First-principles data

otherwise clean Si0.5Ge0.5(001)-2×1, strained to the lattice of Si (−2.0%), reaction H* + H* → H2(g) (recombinative desorption) at neighbouring atoms of two dimers in one row (Si-H and Si-H), 2.36 nm² cell; rev-vdW-DF2//r2SCAN+rVV10 (remark: r2SCAN+rVV10 missed its lab check on barriers; a higher saddle may lie on the way; one random arrangement of the alloy); E_a 2.16 eV; activation energy of the reverse reaction starting from the adsorbed products 0.64 eV
reaction chain-C6* → CCCC* + C2* on Si-terminated C54-TiSi2(111), chain-C6: a chain of bare carbon atoms; rev-vdW-DF2 (remark: not checked against measurements; the surface itself rearranges); reaction energy E_rxn, non-interacting separate adsorbates 0.67 eV
decomposition of surface-bound CH3C(CH)OH to surface-bound CH3C(C)OH and hydrogen adatom on Cu(111); harmonic transition-state theory on RPBE//rev-vdW-DF2; log10 of the forward rate coefficient in s⁻¹ at 200 °C 3.3; log10 of the forward rate coefficient in s⁻¹ at 300 °C 5.0; log10 of the forward rate coefficient in s⁻¹ at 400 °C 6.2; base-10 logarithm of the per-site reverse rate constant in s⁻¹ at 300 °C and unit coverages 7.2
Zr5InPb3 (P63/mcm), r2SCAN-optimized geometry; PBEsol + Boltzmann transport with a constant relaxation time (remark: the same calculation in r2SCAN missed its lab check on Hall coefficients for a constant mean free path; so anisotropic that a polycrystal's value can lie far from the mean); ordinary R_H at 295 K (H ∥ a, low-field limit, negative if electron-like) -2.14 ×10⁻¹⁰ m³/C; low-field ordinary R_H (295 K, H ∥ c) 6.51 ×10⁻¹⁰ m³/C; orientation-averaged normal Hall coefficient at 295 K (low field, negative for n-type conduction) 0.743 ×10⁻¹⁰ m³/C
Co(0001) (clean surface), full inhibitor layer of 3-hexyne (bound by hexyne → C6H9* + ½ H2), inhibitor coverage 3.4 nm⁻² (molecules), 1.47 nm² cell; rev-vdW-DF2//r2SCAN+rVV10 (remark: r2SCAN+rVV10 missed its lab check on layers' densities and losses); mean reaction energy per molecule -1.88 eV; ΔE for re-adding the most weakly bound molecule to the layer -1.12 eV
α-cristobalite SiO2(101) with 4.9 single silanols per nm², surface O atom (bonded to H and Si, and to Zr of the adsorbate; level with the adsorbate-free surface's top heavy atom) beside the adsorbed product of the step O-ZrCl3* + H2O → O-ZrCl2(OH)* + HCl (earlier: ZrCl4 binds at O-H and loses Cl as HCl), coverage 0.61 per nm²; PBEsol ΔSCF on r2SCAN+rVV10 geometries (remark: its lab check passed, but had no case like this; the product may have lower forms); O 1s XPS binding energy referred to the vacuum level of the surface before adsorption and calibrated to a single measured peak 539.07 eV; ΔBE(O 1s) vs. the substrate peak 1.13 eV
a-HfO2 with a surface OH coverage of 6.7 per nm², (cyclopentadienyl)tris(dimethylamido)hafnium adsorbed on a full inhibitor layer of isopropanol (bound by iPrOH + OH* → C3H7O* + H2O; 5.0 per nm²), A = 1.19 nm², P = 10 Pa; transition-state theory on r2SCAN+rVV10 (remark: not checked against measurements; one patch of a glass that a learned potential made; with estimated vibrations); log10(θ) at adsorption-desorption equilibrium for the intact molecule, 250 °C, reactions ignored -8.7
an adlayer of CHC on Ir(211), 1.09 nm² cell; rev-vdW-DF2 (remark: at best metastable in rev-vdW-DF2); average formation energy per adsorbate at a coverage of 10.1 nm⁻², relative to gas-phase CH4 and H2 2.91 eV
the aqueous oxidation of the Ge-Si bond of Ge(OH)3-SiH3 (a cluster model of SiGe) by H2O2, 3 further explicit waters, etchant at 1 mol/L, multistep oxidation; PBE0-D3(BJ)/SMD//B3LYP-D4 (remark: this method missed its lab check; ωB97M-V's barriers for Ge and SiGe are far above those from measured etch rates); maximum Gibbs energy rise from the reactants or any minimum to a later transition state at 25 °C 77.7 kJ mol⁻¹; log10(k_Eyring/s⁻¹) per bond at 25 °C with 1 mol/L etchant -0.8
the gas-phase reaction CH3CH(CH3)CHC(CH3)CH3 → Hdmpd + H2, Hdmpd: 2,4-dimethyl-1,3-pentadiene; CCSD(T)//PBE0-D3(BJ) (remark: the same calculation in ωB97M-V missed its lab check on main-group barriers); ΔH‡_298 (single step) 271.6 kJ mol⁻¹
bixbyite-phase In2O3(111) after hydroxylation, with 3.4 OH/nm² in bridging positions, C atom (in C2H5S; bonded to 2 H, C and S) of the adsorbed product of the step OH* + EtSH → SEt* + H2O, surface coverage 0.56 nm⁻²; r2SCAN on r2SCAN+rVV10 geometries (remark: the product may have lower forms); Q_Bader of C (ground state) -0.04 e; Bader charge of C with the core hole (hole charge included) -1.06 e; increase in the adsorbate's Bader electron population with the core hole (an overestimate of the charge transfer) 0.24
reaction Co(acac)3(g) + Al(CH3CH(CH2)CH3)3(g) → CoAl(s) + 3 CH3C(CH2)CH3(g) + 3 CH3CCH(g) + 6 CO(g) + 6 H2(g), acac: acetylacetonate; ωB97M-V with measured sublimation enthalpies and rev-vdW-DF2's formation energy of the solid (remark: this method missed its lab check); ΔH(298 K) of reaction 12.03 eV
amorphous In-Ga-Zn oxide (In:Ga:Zn = 1:1:2), O atom (bonded to 2 Ga and 1 Zn; 3.53 Å from the defect) at interstitial H (charge -1; as a hydroxyl; nearest metals Zn at 2.4 Å, Zn at 2.5 Å, In at 2.7 Å, Zn at 2.8 Å and Zn at 3.3 Å); r²SCAN (remark: not checked against measurements; a learned potential made the glass; metals trap two of the electrons, and in HSE06 such forms are almost never as stable as charge +1; includes a lasting rearrangement of the glass; without the cell's charged background, about 0.2 eV higher per unit of positive charge; with the core hole its sign may differ); initial-state O 1s core-level shift (CLS) from the mean O binding energy in the defect-free film -0.52 eV; ΔE_B(O 1s, initial state) with respect to the same site in the defect-free cell -0.16 eV
Al substituting for one Ru atom in the first layer of the Ru(10-10) surface; rev-vdW-DF2 (remark: this method missed its lab check on pure metals); E_f(Al_Ru) with respect to solid Al and Ru -1.86 eV; energy of segregation from the corresponding site 4.6 Å deep to this site (negative if favorable) -1.28 eV
wurtzite Al0.67Sc0.33N with 4.17% of the anions replaced by As, σ = 0, monodomain, single SQS configuration, Al32Sc16N46As2; GGA-PBEsol (remark: not checked against measurements); stiffness coefficient C11 281 GPa; stiffness coefficient C12 142 GPa; stiffness coefficient C13 116 GPa; stiffness coefficient C33 219 GPa; stiffness coefficient C44 85 GPa
gas-phase dissociative ionization e⁻ + GaMe(nPr) → GaMe⁺ + nPr + 2 e⁻; ωB97M-V//ωB97X-D3(BJ) (remark: not checked against measurements); 0 K thermochemical limit for the reaction 8.99 eV